Simulation summary

PBEsol predicts that Ni4Ti3 [I4/mmm] has an E_f of -0.36 eV atom⁻¹.
AM05 predicts that Pt4Mn3Fe [I4/mmm] (remark: not the ground state; doubtful: it includes the strain energy of another functional's geometry) has an E_f of -0.20 eV atom⁻¹.
rMS-RPBEl predicts that Co4NbGe3 [I4/mmm] (remark: doubtful: it includes the strain energy of another functional's geometry) has an E_f of -0.19 eV atom⁻¹.
LDA predicts that ScBN2 [Pmma] (remark: doubtful: it includes the strain energy of another functional's geometry) has an E_f of -1.41 eV atom⁻¹.